Simulation summary

The reaction Si-O + H2 → Si-H + H-O of one molecule with one Si-O bond in Si4O5N2 (amorphous) (transition state of attack on Si bonded to 2 O and 2 N at one representative 1.63 Å bond, displacing O bonded to 2 Si at 152° to that bond) was studied in r2SCAN+rVV10 (remark: a learned potential made the glass; the highest of 2 saddles), where its magnitude of the imaginary frequency with all other glass atoms fixed equals 977 cm-1, its separation between the Si under attack and the departing O equals 1.85 Å, its d(Si–H) between the attacked atom and the attacking atom from the molecule equals 1.62 Å, its H–H separation between the attacking and transferring atoms of the molecule equals 1.17 Å and its internuclear distance r from the migrating H to the leaving-group O equals 1.12 Å.